Crystal  Space group  System  Method  Remark  Result
zinc-blende CdTe  F-43m, #216  Si_i  r2SCAN+rVV10 with HSE06 band edges  a lower state may be missing  lowest stable charge 0.00 e
hydroxyl-terminated alpha-Al2O3(0001) with 5.1 terminal and 5.1 bridging OH groups per square nanometer  -  Si atom (in SiH3; bonded to 3 H, and to O of the surface) of the adsorbed product of the step O-H* + SiH3(NiPr2) → O-SiH3* + HNiPr2, 0.73 nm⁻² coverage  r2SCAN on r2SCAN+rVV10 geometries  the product may have lower forms  Bader charge of Si (ground state) 2.80 e; Bader charge of Si (with the core hole, counting its charge) 2.20 e; adsorbate's gain of Bader electrons with the core hole (which overstates the charge transfer) 0.25
one oxygen atom introduced into the amorphous Ru50Ti50 structure  -  averaged over cells, excluding ZPE  RPBE on rescaled r2SCAN geometries  not checked against measurements; a learned potential made the glass  solution energy at the most stable site (per atom, from triplet O2 gas) -3.69 eV
reaction Ir(CH2CHCH2)(CO)3(g) + 17/2 O3(g) → Ir(s) + 3 CO2(g) + 3 CO(g) + 17/2 O2(g) + 5/2 H2O(g)  -  -  CCSD(T) with measured sublimation enthalpies  -  reaction enthalpy at 298 K -31.13 eV
gaseous Sn(OAc)2  -  name: bis(acetato)tin  G0W0@ωB97X-D3(BJ)//ωB97X-D3(BJ)  not checked against measurements  binding energy of occupied level 8 (counted from the highest, with levels of like energy grouped) 16.1 eV; binding energy of occupied level 9 (counted from the highest, with levels of like energy grouped) 16.2 eV; binding energy of occupied level 10 (counted from the highest, with levels of like energy grouped) 16.5 eV; binding energy of occupied level 11 (counted from the highest, with levels of like energy grouped) 16.7 eV; binding energy of occupied level 12 (counted from the highest, with levels of like energy grouped) 18.4 eV; binding energy of occupied level 13 (counted from the highest, with levels of like energy grouped) 19.0 eV
the product complex of the gas-phase abstraction Ru(EtCp)2 + F → Ru(cyclo[C(CHCH3)CHCHCHCH])(EtCp) + HF  -  doublet  PW6B95-D3(BJ)//ωB97X-D3(BJ)  not checked against measurements  enthalpy at 298 K relative to the separated reactants -220.3 kJ/mol
(110)-oriented CaTiO3/CaZrO3 perovskite superlattice  -  superlattice of 1 and 1 alternating cation planes, stress-free, P21/c, pseudocubic a ≤ b, clamped single domain at 0 K  r2SCAN+rVV10 with PBEsol's Born charges and ε∞  this method missed its lab check; r2SCAN+rVV10 overestimates undoped CaTiO3's permittivity  mean static permittivity 34.1; static permittivity normal to the layers 36.8; static permittivity along a 37.3; static permittivity along b 38.6; static permittivity along c 26.3
the gas-phase ligand exchange InF3 + SnCl4 → InClF2 + SnCl3F  -  -  PW6B95-D3(BJ) on a saddle from the learned potential OrbMol-v2  not checked against measurements; DFT didn't confirm this saddle  transition-state electronic energy relative to the separated reactants (singlet path, step 2 of 2) -91.7 kJ/mol